Calculated properties

| crystal | symmetry | theory | remark | E − E(I4/mmm ordering) [meV/atom] |
|---|---|---|---|---|
| Au2Cu | Cmcm, #63 | LAK | doubtful: it includes the strain energy of another functional's geometry | 20.88 |
| Yb4SiSe3 | Cmmm, #65 | PET-OMat-S (machine-learned potential) | - | 5.586 |
| NbW5Mo2 | P42/mmc | HISS | doubtful: it includes the strain energy of another functional's geometry | -1.833 |
| Sc2TiN3 | Cmmm | HSE06 hybrid DFT | doubtful: it includes the strain energy of another functional's geometry | 7.181 |